Simulation summary

We ran the Boltzmann equation for a metal (r2SCAN, scaled by Ziman's formula, with PBEsol's spin-orbit correction) on Mg6Ag5Tl [P4/mmm] (spin-orbit: if heavy) and found that its r2SCAN Ziman electron-phonon resistivity at 77 K, SOC-corrected where applicable is 1.64 μΩ-cm.

When PaPd12In3 [P4/mmm] is calculated with the Boltzmann equation for a metal (r2SCAN, scaled by Ziman's formula, with PBEsol's spin-orbit correction), the r2SCAN Ziman electron-phonon resistivity at 77 K, SOC-corrected where applicable is 3.28 μΩ-cm.

When HfZr2N3 [P-3m1] (spin-orbit: if heavy) is calculated with the Boltzmann equation for a metal (r2SCAN, scaled by Ziman's formula, with PBEsol's spin-orbit correction), the r2SCAN Ziman electron-phonon resistivity at 77 K, SOC-corrected where applicable is 1.91 μΩ-cm.

We ran the Boltzmann equation for a metal (r2SCAN, scaled by Ziman's formula, with PBEsol's spin-orbit correction) on Hf6NiTe2 [P-62m] and found that its r2SCAN Ziman electron-phonon resistivity at 77 K, SOC-corrected where applicable is 7.88 μΩ-cm.

When NaIrO3 [Cmcm] is calculated with the Boltzmann equation for a metal (r2SCAN, scaled by Ziman's formula, with PBEsol's spin-orbit correction), the r2SCAN Ziman electron-phonon resistivity at 77 K, SOC-corrected where applicable is 4.91 μΩ-cm.

When Pd8In2Sb [P4/mmm] is calculated with the Boltzmann equation for a metal (r2SCAN, scaled by Ziman's formula, with PBEsol's spin-orbit correction), the r2SCAN Ziman electron-phonon resistivity at 77 K, SOC-corrected where applicable is 2.04 μΩ-cm.

When Ta2N [P-31m] is calculated with the Boltzmann equation for a metal (r2SCAN, scaled by Ziman's formula, with PBEsol's spin-orbit correction), the r2SCAN Ziman electron-phonon resistivity at 77 K, SOC-corrected where applicable is 5.38 μΩ-cm.

When MgSn2Sb2 [Cmc21] is calculated with the Boltzmann equation for a metal (r2SCAN, scaled by Ziman's formula, with PBEsol's spin-orbit correction), the r2SCAN Ziman electron-phonon resistivity at 77 K, SOC-corrected where applicable is 46.10 μΩ-cm.

When Sr2LuPt7P3 [I-4m2] is calculated with the Boltzmann equation for a metal (r2SCAN, scaled by Ziman's formula, with PBEsol's spin-orbit correction), the r2SCAN Ziman electron-phonon resistivity at 77 K, SOC-corrected where applicable is 12.13 μΩ-cm.

When Zr4GeTe5 [C2/m] is calculated with the Boltzmann equation for a metal (r2SCAN, scaled by Ziman's formula, with PBEsol's spin-orbit correction), the r2SCAN Ziman electron-phonon resistivity at 77 K, SOC-corrected where applicable is 16.41 μΩ-cm.

When Y2InSn3 [Amm2] (spin-orbit: if heavy) is calculated with the Boltzmann equation for a metal (r2SCAN, scaled by Ziman's formula, with PBEsol's spin-orbit correction), the r2SCAN Ziman electron-phonon resistivity at 77 K, SOC-corrected where applicable is 6.27 μΩ-cm.

When Y2Ir3Al [R-3m] is calculated with the Boltzmann equation for a metal (r2SCAN, scaled by Ziman's formula, with PBEsol's spin-orbit correction), the r2SCAN Ziman electron-phonon resistivity at 77 K, SOC-corrected where applicable is 8.15 μΩ-cm.

When ScHfMo4 [F-43m] (spin-orbit: if heavy) is calculated with the Boltzmann equation for a metal (r2SCAN, scaled by Ziman's formula, with PBEsol's spin-orbit correction), the r2SCAN Ziman electron-phonon resistivity at 77 K, SOC-corrected where applicable is 2.70 μΩ-cm.

We ran the Boltzmann equation for a metal (r2SCAN, scaled by Ziman's formula, with PBEsol's spin-orbit correction) on La3BiO [Pm-3m] and found that its r2SCAN Ziman electron-phonon resistivity at 77 K, SOC-corrected where applicable is 13.91 μΩ-cm.

We ran the Boltzmann equation for a metal (r2SCAN, scaled by Ziman's formula, with PBEsol's spin-orbit correction) on In3Te2 [R-3m] and found that its r2SCAN Ziman electron-phonon resistivity at 77 K, SOC-corrected where applicable is 7.39 μΩ-cm.

We ran the Boltzmann equation for a metal (r2SCAN, scaled by Ziman's formula, with PBEsol's spin-orbit correction) on CaHf3N4 [R-3m] (spin-orbit: if heavy) and found that its r2SCAN Ziman electron-phonon resistivity at 77 K, SOC-corrected where applicable is 4.43 μΩ-cm.

We ran the Boltzmann equation for a metal (r2SCAN, scaled by Ziman's formula, with PBEsol's spin-orbit correction) on W3Si4 [I4/mmm] and found that its r2SCAN Ziman electron-phonon resistivity at 77 K, SOC-corrected where applicable is 2.58 μΩ-cm.

When Zr2Sb [I4/mmm] is calculated with the Boltzmann equation for a metal (r2SCAN, scaled by Ziman's formula, with PBEsol's spin-orbit correction), the r2SCAN Ziman electron-phonon resistivity at 77 K, SOC-corrected where applicable is 6.34 μΩ-cm.

When Zr4AuIn3 [P4/mmm] (spin-orbit: if heavy) is calculated with the Boltzmann equation for a metal (r2SCAN, scaled by Ziman's formula, with PBEsol's spin-orbit correction), the r2SCAN Ziman electron-phonon resistivity at 77 K, SOC-corrected where applicable is 6.57 μΩ-cm.

We ran the Boltzmann equation for a metal (r2SCAN, scaled by Ziman's formula, with PBEsol's spin-orbit correction) on Ta2NbB2 [P4/mbm] and found that its r2SCAN Ziman electron-phonon resistivity at 77 K, SOC-corrected where applicable is 0.89 μΩ-cm.

We ran the Boltzmann equation for a metal (r2SCAN, scaled by Ziman's formula, with PBEsol's spin-orbit correction) on Ta2NbC3 [Immm] and found that its r2SCAN Ziman electron-phonon resistivity at 77 K, SOC-corrected where applicable is 3.38 μΩ-cm.

When C15 CaPt2 [Fd-3m] is calculated with the Boltzmann equation for a metal (r2SCAN, scaled by Ziman's formula, with PBEsol's spin-orbit correction), the r2SCAN Ziman electron-phonon resistivity at 77 K, SOC-corrected where applicable is 6.17 μΩ-cm.

We ran the Boltzmann equation for a metal (r2SCAN, scaled by Ziman's formula, with PBEsol's spin-orbit correction) on TaMo7 [Immm] and found that its r2SCAN Ziman electron-phonon resistivity at 77 K, SOC-corrected where applicable is 0.70 μΩ-cm.

We ran the Boltzmann equation for a metal (r2SCAN, scaled by Ziman's formula, with PBEsol's spin-orbit correction) on Sc3Te2Se2 [C2/m] and found that its r2SCAN Ziman electron-phonon resistivity at 77 K, SOC-corrected where applicable is 5.94 μΩ-cm.